First-principles data

formula & symmetry & system & method & strain energy [meV/atom] & avg. in-plane stress (+ = tension) [GPa] \\
\hline
Al2NP & P3m1 & +1.5% biaxial strain in the (0001) plane & PBE & 4.511 & 3.235 \\